Computed values

Compound; Symmetry; Case; Theory; Computed band gap [eV]
K2CdSiTe4; #121; applied [110]–[001] shear of +3.6%; HLE17; 1.59
NaHgBiF6; #143; -; AM05; 3.09
NaMgSb; #216; -; BEEF-vdW; 1.04
SrCaBi4O8; #8; +2.4% isotropic strain within the (100) plane; HISS; 4.21